Simulation summary

| Crystal | Symmetry | Theory | G [GPa] | Tensile modulus [GPa] | Negative ratio of transverse to axial strain | Mass per unit volume [g/cm3] | Bulk modulus of elasticity [GPa] | Universal anisotropy index (5G_V/G$_R$ + K$_V$/K$_R$ − 6) |
|---|---|---|---|---|---|---|---|---|
| Ga3 V13 | Amm2, No. 38 | DFT-r2SCAN | 73.2 | 188 | 0.28 | 6.57 | 143 | 0.22 |
| Ba2BiV3O11 | P21/c | DFT-r2SCAN | 25.2 | 66.0 | 0.31 | 5.07 | 55.8 | 1.3 |
| Mg3 P8 Si6 | P4$_3$32, No. 212 | DFT-r2SCAN | 34.2 | 85.3 | 0.25 | 2.26 | 56.4 | 0.27 |
| Ta3WMo8 | Immm | DFT-r2SCAN | 117 | 305 | 0.31 | 12.8 | 262 | 0.20 |
| Ag1 Ca2 N1 Ru1 | P4/mmm, No. 123 | DFT-r2SCAN | 43.9 | 112 | 0.28 | 5.25 | 71.4 | 2.6 |
| Cu1 La1 Ni1 P2 | I$\bar{4}$m2, No. 119 | DFT-r2SCAN | 47.5 | 124 | 0.31 | 6.51 | 104 | 1.0 |
| Ni7 Pt3 | C2/m, No. 12 | DFT-r2SCAN | 94.0 | 247 | 0.32 | 13.6 | 224 | 0.42 |
| Sc1 Zr4 | Imma, No. 74 | DFT-r2SCAN | 45.3 | 116 | 0.27 | 5.82 | 85.4 | 0.61 |